Simulation summary

MgZn3O4 (space group Pmm2), neutral Zn-on-Mg antisite, 32-atom cell, from the pure elements / DFT-r2SCAN / formation energy: 2.52 eV
Be9MgGa2 (space group P-62m, #189) / PET-OMAD-S (machine-learned potential) / bulk modulus: 85 GPa
Ti3Al3Si2C4 (space group P3m1, #156), V_Si[0] (site 2 of 2), 48-atom cell / DFT-PBEsol / density of states within about 0.4 eV of the Fermi level: 0.267 states/eV per atom
Ge2Si5 (space group Imm2, #44), Cu_i[0], 28-atom cell / DFT-PBEsol (remark: doubtful) / net spin moment of the cell: 0.019 μB / largest spin moment on one atom: 0.003 μB
ordered Ta0.5Nb0.5Sb (010) (space group Imm2, #44), 9.3 Å film / DFT-PBE (remark: doubtful: it includes the strain energy of another functional's geometry) / surface energy: 1.63 J/m²
In2Ga3N5 (space group R3m), neutral Ga-on-In antisite (site 1 of 2), 30-atom cell, from the pure elements / RPBE (remark: doubtful: it includes the strain energy of another functional's geometry) / formation energy: -1.75 eV
TiGaCl6, neutral Cl-on-Ga antisite in a sheet, 32-atom cell, from the pure elements / MACE-MPA-0+D3(BJ) (machine-learned potential) / formation energy: 2.38 eV
hexagonal germanium(IV) oxide (0001), 5.8 Å film / DFT-HSE06 / calculated band gap: 3.47 eV [experimental value: bulk GeO2 (hexagonal, quartz type, P3121): band gap = 6.6 eV]
AgSe (space group F-43m, #216), V_Ag[0], 32-atom cell / PBE+D3(BJ) / density of states within about 0.4 eV of the Fermi level: 0.861 states/eV per atom
PdTa2S3Se3, P_Se (site 1 of 3) in a sheet, 1 in 9 / DFT-PBE / work function: 5.45 eV
4H-carborundum, V_C[0] (site 1 of 2), 32-atom cell / HSE06@PBE / calculated widest gap near the Fermi level: 1.402 eV / calculated gap between filled and empty levels: 0.312 eV [experimental value: undoped SiC (4H, P63mc): band gap = 3.26 eV (300 K)]
CuMnAs (100) (space group P4/nmm, #129), 3.5 Å film / DFT-PBEsol (remark: not the ground state) / density of states within about 0.2 eV of the Fermi level: 0.717 states/eV per atom / spin polarisation near the Fermi level: -11.03 % / largest spin moment on one atom: 2.987 μB